Task: estimate the r2SCAN with semicore states result for an In atom (bonded to 5 O at 2.10 to 2.21 Å) in amorphous InGaZnO4 of low density (4.75 g/cm³) (defect-free, quenched sample 4) (remark: such values missed their lab check, which had only other elements; a learned potential made the glass).
Answer: C_Q(¹¹⁵In) -211 MHz

Task: estimate the HSE06 on r2SCAN geometries result for an In atom (bonded to 6 O at 2.09 to 2.53 Å) in amorphous In-Ga-Zn-O (In:Ga:Zn = 2:1:1) (pristine structure from quench run 6) (remark: such values missed their lab check, which had only other elements; a learned potential made the glass; the sign means little, as η is near 1).
Answer: C_Q(¹¹⁵In) -233 MHz

Q: What does HSE06 on r2SCAN geometries give for an In atom (bonded to 6 O; 3.59 Å from the defect) at an O vacancy holding two H (charge 0; as two H on metals; the missing O was bonded to 1 In, 1 Ga and 1 Zn; nearest metals Zn at 1.9 Å, Ga at 1.9 Å, In at 2.3 Å, Zn at 3.4 Å and Zn at 3.5 Å) in amorphous In-Ga-Zn-O (In:Ga:Zn = 5:1:6) (remark: such values missed their lab check, which had only other elements; a learned potential made the glass)?
A: The C_Q(¹¹⁵In) is -316 MHz.

Task: estimate the HSE06 on r2SCAN geometries result for an In atom (bonded to 5 O at 2.08 to 2.27 Å) in amorphous In-Ga-Zn-O (In:Ga:Zn = 10:1:1) (pristine structure from quench run 2) (remark: such values missed their lab check, which had only other elements; a learned potential made the glass).
Answer: C_Q(¹¹⁵In) 120 MHz